crystal, system, method, remark, percentage of surface area on (11-20) facets [%], percentage of surface area on (0001) facets [%], percentage of surface area on (01-12) facets [%], percentage of surface area on (10-10) facets [%]
"the Wulff shape of α (corundum, R-3c) Ga2O3", "with water at a chemical potential of -1.0 eV from a free molecule's energy at 0 K, built from the faces (0001), (01-12), (10-10), (11-20)", r2SCAN+rVV10, not checked against measurements, 26, 19, 37, 18